First-principles data

When the iridium nickel silicide IrNiSi2 (Pmm2, no. 25) (-1% biaxial strain parallel to (001)) is calculated with r2SCAN, the density of states within about 0.2 eV of the Fermi energy is 0.263 states/eV per atom and the ⟨v_F⟩ is 5.741 10⁵ m/s. When InGaPSb (P3m1, no. 156) is calculated with r²SCAN+D3(BJ), the density of states within about 0.2 eV of the Fermi energy is 0.127 states/eV per atom. We ran r²SCAN+rVV10 on WPCl (P-6m2, no. 187) and found that its density of states within about 0.2 eV of the Fermi energy is 0.621 states/eV per atom. We ran BLYP on intermetallic MoCo2 (Fd-3m, no. 227) (uniaxially strained by -0.75% along [001]) and found that its density of states within about 0.2 eV of the Fermi energy is 1.671 states/eV per atom, its spin polarization near E_F is -18.13 % and its maximum spin magnetic moment on a single atom is 0.545 μB. When Co2ZrSi6 (Immm) is calculated with PBEsol, the density of states within about 0.2 eV of the Fermi energy is 0.230 states/eV per atom. When the gold cobalt arsenide AuCoAs (P-62m, no. 189) (at 7.5 GPa) is calculated with PBEsol, the density of states within about 0.2 eV of the Fermi energy is 0.928 states/eV per atom, the spin polarization near E_F is -52.54 % and the maximum spin magnetic moment on a single atom is 0.782 μB. When L11 PtCu (R-3m) (+1% biaxial strain in the (0001) plane) is calculated with PBEsol (remark: doubtful), the density of states within about 0.2 eV of the Fermi energy is 0.443 states/eV per atom. When the hafnium tin platinum selenide HfSnPtSe6 (P3m1, no. 156) (cell parameters taken from HfTiPtSe6) is calculated with AM05, the density of states within about 0.2 eV of the Fermi energy is 0.148 states/eV per atom. We ran PBEsol on L12 Pd3Fe (+1.2% biaxial strain parallel to (001)) and found that its density of states within about 0.2 eV of the Fermi energy is 0.947 states/eV per atom, its ⟨v_F⟩ is 2.946 10⁵ m/s, its spin polarization near E_F is -47.91 %, its maximum spin magnetic moment on a single atom is 3.255 μB, its strain energy per atom is 2.528 meV atom⁻¹ and its mean biaxial stress (tension positive) is 2.430 GPa. Measurements on unstrained Pd3Fe (Cu3Au type, Pm-3m) find an ordered moment of 3.1 μB (for Fe, atomically ordered, neutron diffraction). We ran SCAN on intermetallic TiCu (P-6m2, no. 187) and found that its density of states within about 0.2 eV of the Fermi energy is 1.109 states/eV per atom and its ⟨v_F⟩ is 2.888 10⁵ m/s. We ran AM05 on Au (Im-3m, no. 229) (remark: doubtful) and found that its density of states within about 0.2 eV of the Fermi energy is 0.276 states/eV per atom. When V2AlC MAX phase (+3% uniaxial deformation along [0001], cell otherwise fixed) is calculated with PBEsol, the density of states within about 0.2 eV of the Fermi energy is 0.576 states/eV per atom, the strain energy per atom is 10.75 meV atom⁻¹ and the longitudinal stress in uniaxial tension (+) or compression (−) is 9.437 GPa. We ran WC on intermetallic TiIn (P4/mmm, no. 123) and found that its density of states within about 0.2 eV of the Fermi energy is 0.820 states/eV per atom, its ⟨v_F⟩ is 3.603 10⁵ m/s, its G_H is 59.08 GPa, its Hill Young's modulus E_H is 149.8 GPa, its elastic constant C11 is 186.3 GPa and its elastic constant C12 is 56.83 GPa. We ran LDA on the bismuth ruthenium scandium oxide Bi2RuScO6 (R3, no. 146) and found that its density of states within about 0.2 eV of the Fermi energy is 0.461 states/eV per atom, its spin polarization near E_F is -76.47 % and its maximum spin magnetic moment on a single atom is 0.721 μB. When AlB2-type NbB2 (-1.2% biaxial strain parallel to (0001)) is calculated with vdW-DF-cx, the density of states within about 0.2 eV of the Fermi energy is 0.335 states/eV per atom and the ⟨v_F⟩ is 8.448 10⁵ m/s. When HfZr2Ti2N5 (R-3m) is calculated with PBE, the density of states within about 0.2 eV of the Fermi energy is 0.374 states/eV per atom. We ran PBEsol on SrMn2BiO6 (I4mm) (no spin) and found that its density of states within about 0.2 eV of the Fermi energy is 1.166 states/eV per atom and its energy difference ΔE with respect to the ferromagnetically initialised state is 1015 meV per Mn atom. When the zirconium tungsten silicide ZrWSi4 (F222, no. 22) (cell parameters taken from TiWSi4) is calculated with MS2, the density of states within about 0.2 eV of the Fermi energy is 0.255 states/eV per atom. When Sr2Ti2Bi2OF2 (I4/mmm, no. 139) is calculated with BLYP, the density of states within about 0.2 eV of the Fermi energy is 0.444 states/eV per atom. When intermetallic NbV (Cmmm, no. 65) is calculated with LDA, the density of states within about 0.2 eV of the Fermi energy is 1.598 states/eV per atom and the ⟨v_F⟩ is 4.024 10⁵ m/s. When intermetallic MnZn (Pm-3m, no. 221) is calculated with revPBE, the density of states within about 0.2 eV of the Fermi energy is 0.484 states/eV per atom, the ⟨v_F⟩ is 3.153 10⁵ m/s, the spin polarization near E_F is -46.25 % and the maximum spin magnetic moment on a single atom is 2.813 μB. In the lab, Mn0.50Zn0.50 (alloy, β1, CsCl type, Pm-3m) shows an ordered moment of 3.4 μB (for Mn, canted, total Mn moment, neutron diffraction). We ran PBE+D3(BJ) on the tantalum arsenide TaAs2 (I4/mmm, no. 139) and found that its density of states within about 0.2 eV of the Fermi energy is 0.436 states/eV per atom and its ⟨v_F⟩ is 9.005 10⁵ m/s. We ran LDA on intermetallic AuCuSn2 (Pnnm, no. 58) and found that its density of states within about 0.2 eV of the Fermi energy is 0.338 states/eV per atom. When ZrTaCN (P4/mmm, no. 123) (uniaxially strained by +0.8% along [001]) is calculated with LDA, the density of states within about 0.2 eV of the Fermi energy is 0.338 states/eV per atom and the ⟨v_F⟩ is 8.519 10⁵ m/s. When SnGe6Pb (P3m1, no. 156) is calculated with r2SCAN, the density of states within about 0.2 eV of the Fermi energy is 0.242 states/eV per atom. We ran PBE on Ti2IrRuSi4 (Pm) and found that its density of states within about 0.2 eV of the Fermi energy is 0.606 states/eV per atom. We ran PBEsol on intermetallic AuIn4 (Ccce, no. 68) (-2% biaxial strain parallel to (010)) and found that its density of states within about 0.2 eV of the Fermi energy is 0.391 states/eV per atom and its mean biaxial stress (tension positive) is -1.023 GPa. We ran LDA on intermetallic Na3Au (Fm-3m, no. 225) and found that its density of states within about 0.2 eV of the Fermi energy is 0.263 states/eV per atom, its ⟨v_F⟩ is 8.651 10⁵ m/s, its G_H is 10.67 GPa, its Hill Young's modulus E_H is 28.54 GPa, its elastic constant C11 is 34.02 GPa and its elastic constant C12 is 26.86 GPa. We ran LDA on intermetallic Fe2AuGa (Fm-3m, no. 225) and found that its density of states within about 0.2 eV of the Fermi energy is 0.968 states/eV per atom, its ⟨v_F⟩ is 3.041 10⁵ m/s, its spin polarization near E_F is -55.82 % and its maximum spin magnetic moment on a single atom is 2.232 μB. When NbNiSi (F-43m) (on the lattice of MoNiSi) is calculated with LDA, the density of states within about 0.2 eV of the Fermi energy is 0.859 states/eV per atom, the ⟨v_F⟩ is 3.347 10⁵ m/s and the maximum spin magnetic moment on a single atom is 0.000 μB. We ran rSCAN on the chromium antimonide CrSb (P6_3/mmc, no. 194) (cell parameters taken from CrAs) and found that its density of states within about 0.2 eV of the Fermi energy is 0.442 states/eV per atom, its ⟨v_F⟩ is 5.251 10⁵ m/s, its spin polarization near E_F is 10.49 % and its maximum spin magnetic moment on a single atom is 2.458 μB. Experimentally, unstrained CrSb (B8_1 (NiAs type), P63/mmc) has an ordered moment of 2.7 μB (for Cr, given as 2S, below Neel point, neutron diffraction). We ran PBEsol on intermetallic MnFe2Co2 (Fmmm, no. 69) (+2.25% biaxial strain parallel to (001)) (remark: doubtful) and found that its density of states within about 0.2 eV of the Fermi energy is 1.194 states/eV per atom and its strain energy per atom is 11.39 meV atom⁻¹.